First-principles data

r2SCAN meta-GGA predicts that an In-for-Sn substitution in Ag1 Pd1 Sn4 (space group No. 123) (1-in-16 replacement) has a density of states within about 0.4 eV of the Fermi level of 0.411 states/eV per atom.
DFT (PBEsol) predicts that a neutral Hg-on-I antisite in a sheet of HgGaTeI (36-atom cell) (remark: doubtful) has a work function of 3.96 eV.
HSE06 hybrid DFT gives a neutral As vacancy in As2 Se3 Si1 Y6 (space group No. 12) (cell size N_atoms = 36) a density of states within about 0.4 eV of the Fermi level of 0.275 states/eV per atom.
PBEsol+DMFT predicts that Fe1 Ni2(001) surface (space group No. 141) (10.5 Å thin film) has a largest lasting moment of a d shell in the paramagnet of 2.809 μB and a largest instantaneous moment of a d shell of 2.924 μB.